compound	symmetry	theory	remark	formation energy [eV per atom]
YHfInAl	P4mm, tetragonal	hybrid DFT (HSE06)	-	-0.38
MgIr2In	Fm-3m, cubic	r2SCAN+rVV10	-	-0.34
Zr2InMg	P4/mmm, tetragonal	BLYP	-	-0.08
WMoIrAl	F-43m, cubic	hybrid DFT (HSE06)	-	-0.37
MnHfF6	Fm-3m, cubic	DFT (PBEsol)	-	-3.21
BaPb5Sr2Ta4O18	P-6, hexagonal	DFT (r2SCAN)	-	-2.55
AlW2C2	Immm, orthorhombic	hybrid DFT (HSE06)	-	0.16
SrPd2In	P6_3/mmc, hexagonal	hybrid DFT (HSE06)	-	-0.80
Ta3V2CN4	P3m1, trigonal	SCAN	doubtful: it includes the strain energy of another functional's geometry	-1.07
Zr2Pt2S2Te5Se	Cm	DFT (PBEsol)	doubtful: it includes the strain energy of another functional's geometry	-0.68
Hf3Ir6Zn2Ga	Immm	hybrid DFT (HSE06)	-	-0.91
HgSbO2F	P21/m	DFT (LDA)	doubtful: it includes the strain energy of another functional's geometry	-1.40
Mg2La2Ag3AuIn2	C2, monoclinic	DFT (LDA)	doubtful: it includes the strain energy of another functional's geometry	-0.40
Mg4Pd2SnGe	P-6m2, hexagonal	LAK	doubtful: it includes the strain energy of another functional's geometry	-0.31
Ta5Nb3Se4	I4mm, tetragonal	BEEF-vdW	-	-0.48
Ga4NAs2Sb	I-4, tetragonal	LAK	doubtful: it includes the strain energy of another functional's geometry	-0.26